Computed values

cubic AlIrTiMg [F-43m], +2.4% biaxial strain in the (001) plane
functional: r²SCAN
calculated density: 7.906 g/cm^3
average nearest-neighbor distance ⟨dNN⟩: 2.710 angstrom
shortest Al–neighbor distance in the first coordination shell: 2.710 angstrom
longest Al–neighbour distance in the first coordination sphere: 2.710 angstrom
strain component in the direction normal to (001): -2.694 %

orthorhombic Ga2B3As3Sb2 [Imm2]
functional: r²SCAN
calculated density: 5.612 g/cm^3
average nearest-neighbor distance ⟨dNN⟩: 2.273 angstrom
lattice parameter a: 3.733 angstrom
lattice parameter b: 3.752 angstrom
c: 27.05 angstrom
average B-site bond length (4 nearest neighbors): 2.233 angstrom

Ba2ZrTiSe6 [Fm-3m]
functional: r²SCAN
calculated density: 5.381 g/cm^3
average nearest-neighbor distance ⟨dNN⟩: 2.759 angstrom
lattice parameter a: 10.31 angstrom
average Se-site bond length (2 nearest neighbors): 2.577 angstrom

fluorite-type CoSi2 [Fm-3m], +2% biaxial strain in the (001) plane
functional: r²SCAN
calculated density: 5.006 g/cm^3
average nearest-neighbor distance ⟨dNN⟩: 2.316 angstrom
shortest Co–neighbor distance in the first coordination shell: 2.316 angstrom
longest Co–neighbour distance in the first coordination sphere: 2.316 angstrom
strain component in the direction normal to (001): -2.220 %
measured: unstrained CoSi2 (fluorite, Fm-3m): density = 4.94 g/cm³ (pycnometry)